We ran r²SCAN+D3(BJ) on Zr3SnO8 (#221) and found that its volume is 10.9 A^3/atom.